PET-MAD-S 1.6 (machine-learned potential) predicts that K3ScH4F2 in P-1 (remark: doubtful: the cell and its end members may not have kept one structure) has a K₃ScF₆–K₃ScH₆ mixing energy (C2/m endmembers as reference) of -9.759 meV per atom.
PET-MAD-S 1.6 (machine-learned potential) predicts that K₃ScH₂F₄ in C2/m (remark: doubtful: the cell and its end members may not have kept one structure) has a K₃ScF₆–K₃ScH₆ mixing energy (C2/m endmembers as reference) of -7.857 meV per atom.
r2SCAN+rVV10 gives K3ScH5F in P1 (remark: doubtful: the cell and its end members may not have kept one structure) a K₃ScF₆–K₃ScH₆ mixing energy (C2/m endmembers as reference) of -2.517 meV per atom.